DFT results

Crystal  Space group  System  Theory  Result
strontium orthogermanate (Sr₂GeO₄)  P2₁/c, no. 14  (101̄) facet  r2SCAN  adsorption energy of CO on a metal or metalloid ion -0.27 eV
(0001)-oriented Fe1 La1 O6 Te1 surface  P3̄1c, no. 163  on: cation  r2SCAN+U  adsorption energy of CO on a metal or metalloid ion -0.41 eV
(101̄1)-oriented As2 Mg1 O6 surface  P3̄1m, no. 162  on: cation  r2SCAN  adsorption energy of CO on a metal or metalloid ion -0.51 eV; adsorption energy of H2O on a metal or metalloid ion -1.28 eV; adsorption energy of CO on a metal or metalloid ion less that of H2O 0.77 eV
(110)-oriented Mg3 Ni1 O4 surface  Pm3̄m, no. 221  on: cation  r2SCAN+U  adsorption energy of CO on a metal or metalloid ion -0.62 eV
MgMnTi2O6  R3  (11-20) surface, on: cation  r2SCAN+U  adsorption energy of CO on a metal or metalloid ion -0.57 eV
(010)-oriented O6 Sr3 Tl2 surface  Pbam, no. 55  -  r2SCAN  adsorption energy of CO on a metal or metalloid ion -0.34 eV
cobalt dioxide (CoO₂)  C2/m, no. 12  (101̄) facet, on: cation, u: Co 4  r2SCAN+U with 4 eV on Co  adsorption energy of CO on a metal or metalloid ion -0.37 eV
(100)-oriented spinel cadmium ferrite surface  Fd3̄m, no. 227  -  r2SCAN+U  adsorption energy of CO on a metal or metalloid ion -0.47 eV
strontium nickel tungstate (Sr₂NiWO₆)  I4/m, no. 87  (100) facet  r2SCAN+U  adsorption energy of CO on a metal or metalloid ion -0.31 eV
(011̄2)-oriented ilmenite-type zinc metatitanate surface  R3̄, no. 148  on: cation  r2SCAN  adsorption energy of CO on a metal or metalloid ion -0.47 eV
(1̄12)-oriented Nb3 O24 Sc11 surface  P1, no. 1  -  r2SCAN  adsorption energy of CO on a metal or metalloid ion -0.44 eV
(130)-oriented Mn2 O5 Sr2 surface  Pbam, no. 55  -  r2SCAN+U  adsorption energy of CO on a metal or metalloid ion -0.28 eV
Mn3WO6  R-3  (11-20) surface  r2SCAN+U  adsorption energy of CO on a metal or metalloid ion -0.56 eV
vanadium monoxide (VO)  Pmmn, no. 59  (010) facet, on: cation, u: V 3  r2SCAN+U with 3 eV on V  adsorption energy of CO on a metal or metalloid ion -0.85 eV; adsorption energy of H2O on a metal or metalloid ion -0.67 eV; adsorption energy of CO on a metal or metalloid ion less that of H2O -0.18 eV
(111̄)-oriented Ba2 La1 O6 Ta1 surface  C2/m, no. 12  -  r2SCAN  adsorption energy of CO on a metal or metalloid ion -0.40 eV
(131)-oriented honeycomb layered Na₃Co₂SbO₆ surface  -  -  r2SCAN  adsorption energy of CO on a metal or metalloid ion -0.72 eV
(112̄3)-oriented In3 O6 V1 surface  R3̄, no. 148  -  r2SCAN  adsorption energy of CO on a metal or metalloid ion -0.87 eV
(001)-oriented O6 Pb1 Rb2 Tl2 surface  C2/m, no. 12  on: cation  r2SCAN  adsorption energy of CO on a metal or metalloid ion -0.21 eV; adsorption energy of H2O on a metal or metalloid ion -1.11 eV; adsorption energy of CO on a metal or metalloid ion less that of H2O 0.90 eV
Sr2CrMoO6  C2/m  (010) surface  r2SCAN+U  adsorption energy of CO on a metal or metalloid ion -1.16 eV
(101̄)-oriented Ca2 Ho1 O6 Ta1 surface  P2₁/c, no. 14  -  r2SCAN  adsorption energy of CO on a metal or metalloid ion -0.38 eV
YMoO3  Pnma  (121) surface  r2SCAN+U  adsorption energy of CO on a metal or metalloid ion -1.17 eV
(131)-oriented Al2 Li3 O6 V1 surface  C2/m, no. 12  -  r2SCAN  adsorption energy of CO on a metal or metalloid ion -0.94 eV
(001)-oriented Li1 Mn1 O4 Ti1 surface  P4₃22, no. 95  on: cation  r2SCAN+U  adsorption energy of CO on a metal or metalloid ion -0.36 eV
(112̄)-oriented O4 Ti1 V2 surface  P1̄, no. 2  on: cation  r2SCAN+U  adsorption energy of CO on a metal or metalloid ion -1.06 eV; adsorption energy of H2O on a metal or metalloid ion -0.79 eV; adsorption energy of CO on a metal or metalloid ion less that of H2O -0.27 eV
(110)-oriented tetragonal perovskite sodium tantalate surface  -  -  r2SCAN  adsorption energy of CO on a metal or metalloid ion -0.42 eV
brunogeierite (iron orthogermanate)  -  (001) facet, on: cation, u: Fe 5  r2SCAN+U with 5 eV on Fe  adsorption energy of CO on a metal or metalloid ion -0.38 eV; adsorption energy of H2O on a metal or metalloid ion -0.70 eV; adsorption energy of CO on a metal or metalloid ion less that of H2O 0.32 eV
(001)-oriented Ga2 Mo1 O6 surface  P4₂/mnm, no. 136  on: cation  r2SCAN+rVV10  adsorption energy of CO on a metal or metalloid ion -0.61 eV
(210)-oriented orthorhombic Gd₂TiO₅ surface  -  -  r2SCAN+U  adsorption energy of CO on a metal or metalloid ion -0.39 eV
inverse trirutile Cr2WO6  P42/mnm  (110) surface  r2SCAN+U  adsorption energy of CO on a metal or metalloid ion -0.87 eV